DFT results

crystal  space group  theory  conduction-band effective mass [m_0]
ordered AlP₀.₅As₀.₅  R3̄m  r²SCAN+D3(BJ)  0.22